DFT results

crystal; symmetry; system; functional; remark; result
Ti4Ge3Si; P21/m, No. 11; dilute Sb impurity; r2SCAN meta-GGA; it replaces Ge; "solution energy at the solubility limit 1.21 eV; volume change ΔV 8.6 Å³ per solute atom"
Ti2AlN MAX phase; -; dilute substitutional F impurity at the N site (F_N); r2SCAN meta-GGA; -; "solution energy at the solubility limit 2.20 eV; volume change ΔV 1.6 Å³ per solute atom"
CoGa3; P42/mnm, No. 136; dilute Al impurity; r2SCAN meta-GGA; it replaces Ga; "solution energy at the solubility limit 0.11 eV; volume change ΔV -0.6 Å³ per solute atom"
PtGe2; Pnnm, No. 58; dilute Cu impurity; r2SCAN meta-GGA; it replaces Pt; "solution energy at the solubility limit 0.44 eV; volume change ΔV -2.8 Å³ per solute atom"
MoRu7; P-6m2, No. 187; dilute Cu impurity; r2SCAN meta-GGA; it replaces Ru; "solution energy at the solubility limit 0.68 eV; volume change ΔV -1.4 Å³ per solute atom"
δ-WN; -; dilute substitutional vanadium impurity at the W site; r2SCAN meta-GGA; -; "solution energy at the solubility limit -1.12 eV; volume change ΔV -3.1 Å³ per solute atom"
Hf2TiN2; C2/m, No. 12; dilute Mn impurity; r2SCAN meta-GGA; it replaces Ti; "solution energy at the solubility limit 0.95 eV; volume change ΔV -2.4 Å³ per solute atom; solute magnetic moment 2.8 μ_B"
V3GeC; Cmcm, No. 63; dilute As impurity; r2SCAN meta-GGA; it replaces Ge; "solution energy at the solubility limit 0.11 eV; volume change ΔV -0.1 Å³ per solute atom"
rock-salt TaC; Fm-3m; dilute Ru solute; r2SCAN meta-GGA; it replaces Ta; "solution energy at the solubility limit 2.10 eV; volume change ΔV -1.5 Å³ per solute atom"
hexagonal Mn3Ge; -; dilute Cu impurity; r2SCAN meta-GGA; it replaces Ge; "solution energy at the solubility limit 0.41 eV; volume change ΔV 3.7 Å³ per solute atom"
BaIrP; P213, No. 198; dilute Al impurity; r2SCAN meta-GGA; it replaces P; "solution energy at the solubility limit 1.07 eV; volume change ΔV 9.7 Å³ per solute atom"
Ti4GeSi7; I212121, No. 24; dilute P impurity; r2SCAN meta-GGA; it replaces Ge; "solution energy at the solubility limit 0.28 eV; volume change ΔV -4.3 Å³ per solute atom"
Nb2B3; Cmcm; dilute Zn solute; r2SCAN meta-GGA; it replaces Nb; "solution energy at the solubility limit 1.56 eV; volume change ΔV -1.9 Å³ per solute atom"
ThPtGa; P-62m, No. 189; dilute Sb impurity; r2SCAN meta-GGA; it replaces Ga; "solution energy at the solubility limit 0.82 eV; volume change ΔV 8.8 Å³ per solute atom"
WFeB; Pnma, No. 62; dilute Cu impurity; r2SCAN meta-GGA; it replaces Fe; "solution energy at the solubility limit 0.94 eV; volume change ΔV 0.1 Å³ per solute atom"
Ru4Al3B2; P4/mmm, No. 123; dilute Hf impurity; r2SCAN meta-GGA; it replaces Al; "solution energy at the solubility limit 0.51 eV; volume change ΔV 6.8 Å³ per solute atom"
CoRu7; P-6m2; dilute Hf solute; r2SCAN meta-GGA; it replaces Ru; "solution energy at the solubility limit 0.76 eV; volume change ΔV 6.4 Å³ per solute atom"
CaPt2; P63/mmc, No. 194; dilute Si impurity; r2SCAN meta-GGA; it replaces Pt; "solution energy at the solubility limit 0.27 eV; volume change ΔV -3.7 Å³ per solute atom"
Zr4BN3; Pm-3m, No. 221; dilute substitutional Ca impurity at the Zr site (Ca_Zr); r2SCAN meta-GGA; -; "solution energy at the solubility limit 0.30 eV; volume change ΔV 4.0 Å³ per solute atom"
Co3NiSi8; Pm-3m, No. 221; dilute As impurity; r2SCAN meta-GGA; it replaces Si; "solution energy at the solubility limit 0.73 eV; volume change ΔV 3.1 Å³ per solute atom; binding energy Eb of the most strongly bound adjacent solute–vacancy pair 0.36 eV"
L12-ordered CrPt3; -; dilute La impurity; r2SCAN meta-GGA; it replaces Cr; "solution energy at the solubility limit 2.76 eV; volume change ΔV 16.7 Å³ per solute atom"
Y5Ge3; P63/mcm, No. 193; dilute Ni impurity; r2SCAN meta-GGA; it replaces Ge; "solution energy at the solubility limit 0.66 eV; volume change ΔV -3.2 Å³ per solute atom"
Al8C3N4; R-3m, No. 166; dilute substitutional Zr impurity at the Al site (Zr_Al); r2SCAN meta-GGA; -; "solution energy at the solubility limit 1.32 eV; volume change ΔV 7.8 Å³ per solute atom"
MgZr5N6; C2/m, No. 12; dilute Al impurity; r2SCAN meta-GGA; it replaces Mg; "solution energy at the solubility limit 1.62 eV; volume change ΔV -3.3 Å³ per solute atom"